Formula  System  Functional  Remark  Result
amorphous In-Ga-Zn oxide (In:Ga:Zn = 1:1:4)  O atom (bonded to 4 Zn; 3.18 Å from the defect) at an O vacancy holding one H (charge +1; as H on metal; the missing O was bonded to 4 Zn; nearest metals Zn at 2.0 Å, Zn at 2.0 Å, Zn at 2.0 Å, Zn at 3.0 Å and Zn at 3.4 Å)  LAK on r2SCAN geometries  such values missed their lab check; a learned potential made the glass  ¹⁷O QCC (C_Q) -1.76 MHz
hydroxylated α-Al2O3(0001), with 15.3 bridging OH per nm²  C atom (bonded to 2 H, C and In; one of 3 alike) of intact adsorbed InEt3, coverage 0.73 per nm²  r2SCAN on r2SCAN+rVV10 geometries  -  atoms-in-molecules (AIM) charge on C in the ground state -0.31 e; Bader charge on C in the core-hole state, including the charge of the hole -1.14 e; extra electrons in the adsorbate's Bader volumes with the core hole relative to the ground state (overestimate of charge transfer) 0.10; peak-to-peak variation of the initial-state carbon 1s shift among like atoms 0.20 eV